| formula | space group | system | functional | remark | result |
|---|---|---|---|---|---|
| CaO7Si2Zr | C2, monoclinic | (001)-oriented surface | r2SCAN+rVV10 | - | surface energy 2.03 J m-2 |
| MnSb3 | Im-3, cubic | (110)-oriented surface | r²SCAN | - | WF 4.48 eV |
| Al3N4Sc | Pmn21, orthorhombic | - | r²SCAN | - | theoretical density 3.35 g/cm^3; formation energy ΔE_cp relative to the most competing phases 112 meV per atom; cohesive energy E_c 5.90 eV per atom |
| CLaO | C2/m, monoclinic | - | r2SCAN+rVV10 | - | theoretical density 5.41 g/cm^3; formation energy ΔE_cp relative to the most competing phases 49 meV per atom; cohesive energy E_c 7.08 eV per atom |
| Bi3In5O12 | Ia-3d | (110) surface | r²SCAN | - | surface energy 0.88 J m-2 |
| cubic OTi | - | (111)-oriented surface | r²SCAN | perhaps lowered by a distortion | surface energy 0.89 J m-2 |
| CaNiO8Pd3 | R-3m, rhombohedral | - | r²SCAN | - | calculated bandgap energy 1.32 eV |
| Ba2CoTeO6 | P-3m1 | - | HSE06 | - | calculated bandgap energy 3.29 eV |